| Formula | Symmetry | System | Functional | Work function [eV] |
|---|---|---|---|---|
| TiAl2 | I41/amd | (001) surface, 6.0 Å film | WC | 4.30 |
| NbPtSi (001) | Pnma, #62 | t_film = 14.7 Å | HSE12 | 4.61 |